Simulation summary

Compound  System  Functional  Remark  Result
second transition state in the aqueous cleavage of the Si-N bond of Si(NH2)2-NH in the ring Si(NH2)2NH(SiH2NH)2 (a cluster model of silicon nitride) by acid hydrolysis with H3O⁺  3 further explicit waters, etchant at 1 mol/L, associative path; at this point: 2 H transfers  ωB97M-V/SMD//B3LYP-D4  -  Si-N Wiberg bond order (bond to the leaving group) 0.69; intrinsic atomic orbital charge on the central Si 1.71 e; intrinsic atomic orbital charge on the leaving N -1.15 e
a Si dangling bond (backed by three O) near the interface of SiO2 on Si(001) under 1.5% biaxial compression  3.3 Å into the amorphous SiO2 from interface 2, Fermi level at the VBM of Si, against H2 molecules  r²SCAN  one site in one model; not checked against measurements  formation energy from the H-passivated site (charge +1) 2.25 eV; formation energy from the H-passivated site (charge 0) 1.87 eV; formation energy from the H-passivated site (charge -1) 3.31 eV
La on Hf's site in a stack of amorphous HfO2 between Pt(111) electrodes  8.9 Å from the electrode's outer plane at interface 2, in the amorphous HfO2, at a site bonded to 7 O, 9.9×10¹³ per cm²  r²SCAN  one site in one model  number of Bader electrons that the electrode gains from the defect -0.41; Bader charge of the La atom 2.22 e; length of the La atom's shortest bond, to O 2.35 Å
gaseous Al(SiH3)Cl  name: chloro(silyl)aluminium  ωB97M-V//ωB97X-D3(BJ)  -  share of the extra electron's orbital in the relaxed anion that lies outside the free atoms' occupied shells 6 %; root-mean-square radius of the extra electron's orbital in the relaxed anion 2.3 Å